Calculated properties

r2SCAN meta-GGA gives the 11 O atoms (those within 4 Å of the defect) at an O vacancy (charge +2; the missing O was bonded to 2 In and 2 Zn; nearest metals Zn at 2.3 Å, In at 2.5 Å, Zn at 3.1 Å, Ga at 3.3 Å and In at 3.3 Å) in a-InGaZnO₄ (low density, 5.24 g/cc) (remark: not checked against measurements; a learned potential made the glass; without the cell's charged background, about 0.2 eV higher per unit of positive charge) an average initial-state O 1s core-level binding energy shift relative to the same atoms in the defect-free structure of 0.07 eV.

r2SCAN on r2SCAN+rVV10 geometries predicts that a C atom (bonded to F, and to 2 Ru of the surface) of intact adsorbed CF on clean (110) surface of RuAl (1.00 nm⁻² coverage) (remark: at best metastable, as a reacted form is lower) has a ground-state q_Bader(C) of 0.01 e, a q_Bader(C) with the core hole (hole charge included) of -0.45 e and a Bader electron gain ΔN of the adsorbate in response to core ionization (overestimates the transferred charge) of 1.17.

RPBE//rev-vdW-DF2 gives CH₂CHCHO_ads on rhodium (111) (remark: the same calculation in rev-vdW-DF2 missed its lab check) an E_ads (negative if bound) of -0.77 eV and a formation energy referenced to gas-phase CH₄, H₂O and H₂ of 4.07 eV.

LAK on r2SCAN geometries gives the 12 Ga atoms in amorphous multicomponent oxide with In, Ga and Zn cations in a mole ratio of 4:1:1 (quenched, defect-free, sample ID 4) (remark: such values missed their lab check; a learned potential made the glass) an average magnitude of the ⁷¹Ga quadrupole coupling constant C_Q over all Ga atoms of 16.0 MHz, a mean absolute ⁷¹Ga quadrupolar coupling constant C_Q over the 3 sites coordinated by 4 O atoms of 23.8 MHz, a mean absolute ⁷¹Ga quadrupolar coupling constant C_Q over the 6 sites coordinated by 5 O atoms of 12.3 MHz and a mean absolute ⁷¹Ga quadrupolar coupling constant C_Q over the 3 sites coordinated by 6 O atoms of 15.8 MHz.

HSE06 hybrid DFT gives C49 titanium disilicide (space group Cmcm) (remark: not checked against measurements) a Sharvin conductance per unit area through the (001) plane of 0.366 ×10¹⁵ S/m², a Sharvin conductance per unit area through the (100) plane of 0.349 ×10¹⁵ S/m², a Sharvin conductance per unit area through the (010) plane of 0.207 ×10¹⁵ S/m², a Sharvin conductance per unit area through the (110) plane of 0.343 ×10¹⁵ S/m², a Sharvin conductance per unit area through the (101) plane of 0.370 ×10¹⁵ S/m² and a Sharvin conductance per unit area through the (011) plane of 0.359 ×10¹⁵ S/m².

ωB97X-D3(BJ) predicts that the reactant complex of the gas-phase reaction Al(CH3CH(CH3)O)(CH3)2 + Si(OH)(NH2)3 → Al(OSi(NH2)3)(CH3)2 + CH3CH(CH3)OH (singlet; second reactant: a molecular model of a silanol on nitride; surface modeled: silicon nitride) has an entropy relative to the separated reactants at 298 K and 1 bar of -218.7 J/(mol K), an Al···N separation in the additional bonding contact between the reactants of 2.02 angstrom, an Al–N Mayer BO (additional inter-reactant bond) of 0.58 and a Σq_Hirshfeld (atoms of reactant 1) of -0.20 e.

transition-state theory on r2SCAN+rVV10 gives the reaction OH* + CF3COOH → O2CCF3* + H2O on SiOCH, modeled as methylated amorphous SiO₂ with 2.8 Si-CH₃ and 1.4 OH per nm² (supercell area 1.45 nm², p_gas = 10 Pa) (remark: this method missed its lab check on sticking probabilities; one patch of a glass that a learned potential made; the slab may have a lower form) an Arrhenius parameter E_a for the rate constant from the adsorbed state at 250 °C of 1.02 eV, a base-10 logarithm of the Arrhenius A factor for reaction from the adsorbed precursor state in s⁻¹ at 250 °C of 12.2, a log10 of the rate constant from the adsorbed state in s⁻¹ at 250 °C of 2.4, a lg(k_rev/s⁻¹), T = 250 °C of 5.1 and a log10 of the reactive sticking coefficient at 250 °C of -8.1.

PBEsol + non-self-consistent spin-orbit coupling on rescaled r2SCAN geometries predicts that a free-standing [100] NW (diameter 0.59 nm) of rhodium monosilicide (space group P2₁3) (10 atoms/cell, cell formula Rh₅Si₅) (remark: partly reconstructed from the ideal cut) has a density of states at the Fermi level of 0.103 states/(eV atom).

transition-state theory on ωB97M-V//r2SCAN+rVV10 gives the reaction O-H* + Ru(EtCp)2 → O-Ru(EtCp)* + EtCpH (Ru(EtCp)2 = bis(ethylcyclopentadienyl)ruthenium) on amorphous HfO₂ with 6.7 OH/nm² (supercell area 1.19 nm², p_gas = 10 Pa) (remark: r2SCAN+rVV10 missed its lab check on sticking probabilities; crowded by its periodic images; one patch of a glass that a learned potential made) an Arrhenius parameter E_a for the rate constant from the adsorbed state at 250 °C of 2.38 eV and a log10 of the rate constant from the adsorbed state in s⁻¹ at 250 °C of -11.1.

r2SCAN ΔSCF on r2SCAN+rVV10 geometries gives a C atom (bonded to H and 2 C; one of 3 alike) of intact adsorbed pyridine on amorphous Al₂O₃ surface with F at an areal density of 7.2 atoms/nm² (0.90 nm⁻² coverage) (remark: not checked against measurements; one small patch, and a learned potential made the glass; the surface is metastable, as it has a lower form) a core-level C 1s binding-energy shift (relative to C bonded to H and 2 C in gaseous pyridine, 1.39 and 1.39 Å from its heavy neighbours) of 1.34 eV, an initial-state part of the C 1s shift (relative to C bonded to H and 2 C in gaseous pyridine, 1.39 and 1.39 Å from its heavy neighbours) of 2.08 eV and a final-state (screening) part of the C 1s shift (relative to C bonded to H and 2 C in gaseous pyridine, 1.39 and 1.39 Å from its heavy neighbours) of -0.74 eV.

DD-r2SCAN gives the H interstitial paired with the H interstitial in monoclinic zirconium oxide (lowest-energy configuration for each charge state) (remark: not checked against measurements) a relaxation volume in charge state 0 of 3.5 Å^3, a rate of change of formation energy with (001) in-plane biaxial tensile strain at charge 0 of -61 meV/% and a strain coefficient of the formation energy for uniaxial stress along [100], tension positive, charge state q = 0 of -6 meV/%.

r2SCAN+rVV10 gives initially clean bixbyite In₂O₃(111) after adsorption of 0.6 HBr/nm² (surface unit cell of 1.78 nm²) (remark: from a provisional projection) a baseline mean ICOHP per surviving In–O back bond, prior to modification, surface In that goes on to bond 1 added Br of -3.83 eV and a post-modification mean ICOHP of surviving back bonds to O at surface In bonded to 1 added Br of -3.53 eV.

HSE06 on r2SCAN geometries predicts that an ordered alloy with Sc on 1 of 2 Al sites in AlN (space group P63mc) (wurtzite structure, neutral AlScN2 cell of symmetry P3m1, Sc fills whole (0001) planes, in shear on (10-10) along [-12-10], other stresses relaxed) (remark: not checked against measurements; earlier instabilities weren't tested) has a τ_ideal (est. at r2SCAN γ_peak) of 8.23 GPa.

r2SCAN-D4//ωB97X-D3(BJ) predicts that the gas-phase dissociative ionization e⁻ + MoF5(NHtBu) → MoF5⁺ + NHtBu + 2 e⁻ (remark: not checked against measurements) has a thermochemical threshold E_th(0 K) of 12.06 eV.

ωB97X-D3(BJ) predicts that gaseous As(O)H⁺ (doublet, rearranged, cation of: hydridooxoarsenic) has a zero point energy (ZPE) of 0.335 eV.

HSE06-D3(BJ)//r2SCAN+rVV10 predicts that the etch step (*Si)2(*SiCl)SiCl → the surface without it + SiCl2(g) (SiCl2 leaving, with its neighbour's Cl; biaxially strained by -2%) on Si(100)-(2×1), with one Cl on each dimer atom (1.14 nm² cell) (remark: not checked against measurements; for the first to leave a perfect terrace; the product is barely a minimum) has a reaction energy (to the adsorbed products, before desorption) of 4.83 eV.

DFT-LDA gives rutile TiO2 with 2 Al for Ti and 1 O vacancy in 16 formula units (lowest arrangement found, (101) film at +1% biaxial strain, space group P1, the ideal rutile cell's axes) (remark: the same calculation in r2SCAN+rVV10 missed its lab check; the rutile cell can't hold a distortion that may lower it; for one orientation of the dopants; the cell is polar, so this may be a frozen ferroelectric's response; r2SCAN+rVV10 missed a lab check of how strain shifts anatase's soft mode; undoped rutile TiO2 comes out much too soft) a frequency of the soft mode polarized along a of 35 cm-1, a soft-mode frequency along the b axis of 56 cm-1, a soft-mode frequency (E ∥ c) of 35 cm-1, a relative weight of the soft mode in the phonon part of the permittivity (E ∥ a) of 0.17, a fraction of the b-axis ionic permittivity due to the soft mode of 0.15 and a soft-mode fraction of the ionic dielectric constant along c of 0.93.

PBEsol + Boltzmann transport with a constant mean free path gives Al₂Y (space group Fd3̄m) (cell and coordinates from the r²SCAN meta-GGA) (remark: the same calculation in r2SCAN missed its lab check) an apparent charge-carrier density from the modulus of the mean Hall constant at 295 K of 2.89 ×10²² cm⁻³ and a Hall mobility at 295 K divided by the mean free path in nm of 1.27 cm²/(V s).

r2SCAN+rVV10 gives a C atom (bonded to 3 H and N; one of 4 alike) of intact adsorbed Hf(NEtMe)4 on bare Ru(0001) surface (0.63 nm⁻² coverage) a shortest C-H bond distance of 1.09 angstrom, a distance from C to its farthest bonded H neighbor of 1.12 angstrom, a C–N bond length of 1.46 angstrom and a height above the topmost non-hydrogen atom of the adsorbate-free surface of 2.8 angstrom.

optB88-vdW//rev-vdW-DF2 gives SiF₂* on Si-terminated Mo₅Si₃(110) (remark: the same calculation in rev-vdW-DF2 missed its lab check) an E_ads (negative if bound) of -2.20 eV and a formation energy referenced to gas-phase HF, SiH₄ and H₂ of -3.40 eV.

B3LYP-D4/C-PCM with no outer waters predicts that C₆H₄O₂²⁻ in water (singlet; ligand, in any protonation state: catecholate) has an E_ZPE of 218.0 kJ mol⁻¹.

ωB97X-D3(BJ) gives gaseous WO2 (remark: spin-contaminated) a μ of 3.84 D.

r2SCAN+rVV10 gives Ge-doped t-Hf₀.₅Zr₀.₅O₂ (P42/nmc, 6.25% Ge on cation sites) (ε_xx = ε_yy = -3% referred to the polar phase's (001) plane, this phase's own lowest-energy orientation, one SQS realization, Hf₁₅Zr₁₅Ge₂O₆₄) (remark: the tetragonal cell is distorted, and is tetragonal only on average) an average Bader charge of Ge of 2.52 e, an average Bader charge of Hf of 2.73 e, an average Bader charge of Zr of 2.69 e and an average Bader charge of O of -1.35 e.

RPBE on r2SCAN+rVV10 geometries gives a ferroelectric Pca2_1 Hf₀.₅Zr₀.₅O₂(001) film sandwiched between Mo(110) electrodes under short-circuit conditions (8 cation planes thick, ordered alloy, bcc Mo strained to fit the film, abrupt single-domain model, polarization counted from cubic fluorite, polarized from bottom to top, with one O vacancy between cation planes 1 and 2 from the bottom, on a site that is fourfold in the bulk, one per 79 Å², neutral cell) (remark: not checked against measurements; the defect is spread over several sites) an uncorrected energy cost of creating a vacancy, taking O₂ at 0 K as the reference state of 4.99 eV.